According to PET-OMat-S (machine-learned potential), Nb₂WCN₂ (Amm2) has an average volume per atom of 11 Å3/atom.
According to MACE-MPA-0+D3(BJ) (machine-learned potential), HfZrTi₂O₈ (Cm) has an average volume per atom of 13 Å3/atom.
At the PBE level, Pd₃Bi₂Se₂ (C2/m) shows an average volume per atom of 23 Å3/atom.
At the MACE-MPA-0 (machine-learned potential) level, Ag₄Pb₂SiGeS₈ (C2) shows an average volume per atom of 25 Å3/atom.
According to revPBE+D3(BJ), Sb₂AsPF (C2/m) has an average volume per atom of 21 Å3/atom.
At the PBE level, Cu₃TaSeS₃ (R3m) shows an average volume per atom of 22 Å3/atom.
According to LDA, Pb₂ZrTiO₆ (I4mm) has an average volume per atom of 13 Å3/atom.
According to PET-OMat-S (machine-learned potential), HfTiGeSi₃ (C2) has an average volume per atom of 16 Å3/atom.
According to PET-OMat-S (machine-learned potential), Ta₂CAl (R-3m) has an average volume per atom of 15 Å3/atom.
At the r2SCAN+SOC level, PtPdSi2 (Pmc21) shows an average volume per atom of 15 Å3/atom.
At the RPBE level, MgCdSnGeO₆ (R3) shows an average volume per atom of 12 Å3/atom.
At the PET-MAD-S 1.6 (machine-learned potential) level, Cd₅STe₄ (Imm2) shows an average volume per atom of 33 Å3/atom.
At the PBEsol level, CoMnN₂ (R3m) shows an average volume per atom of 9 Å3/atom.
At the SevenNet-0 (machine-learned potential) level, NiCu₅ (P2/m) shows an average volume per atom of 12 Å3/atom.
At the PET-OMat-S (machine-learned potential) level, BeCd₂SSe₂ (Imm2) shows an average volume per atom of 24 Å3/atom.
At the rev-vdW-DF2 level, ZnSn3O4 (P4mm) shows an average volume per atom of 18 Å3/atom.